r2SCAN gives ordered Cd₀.₂Zn₀.₈O (Immm) (+3% uniaxial strain along [010]) a theoretical VBM–CBM gap of 0.80 eV. Experimentally, unstrained Nb2Ru3 (phase not stated) has a band gap of 0 eV (a metal, no gap). OFR2 gives Nb₂Ru₃ (I4/mmm) (on the lattice of V2Ru3) a theoretical VBM–CBM gap of 0.00 eV. WC gives SnInO₄ (I-4m2) a theoretical VBM–CBM gap of 0.00 eV. LDA predicts that Ti₂N₂S (Cmc2₁) (+2% uniaxial strain along [001], other dimensions held) has a theoretical VBM–CBM gap of 1.21 eV.